Simulation summary

| Compound | System | Method | Remark | Result |
|---|---|---|---|---|
| clean TiN(100) | tetrakis(dimethylamido)hafnium adsorbed on a full inhibitor layer of 3-hexyne (bound by hexyne → C6H9* + ½ H2; 2.8 per nm²), simulation cell cross-section 1.78 nm² | transition-state theory on optB88-vdW//r2SCAN+rVV10 | not checked against measurements; its electronic state is in doubt; with estimated vibrations | log10[k_des,mol (s⁻¹)] at 150 °C 9.4; log10[k_des,mol (s⁻¹)] at 250 °C 11.3; log10[k_des,mol (s⁻¹)] at 350 °C 12.5 |
| fluorinated m-ZrO2(001), 7.5 bridging F nm⁻², after an uptake of 1.9 HF nm⁻² | reaction HF(g) → HF(surface, split or whole), 1.07 nm^2 surface supercell | HSE06//r2SCAN+rVV10 | not checked against measurements | mean reaction energy between zero coverage and this coverage -1.34 eV; avg. reaction energy, initial coverage 0.9 nm⁻², final coverage as stated -1.40 eV |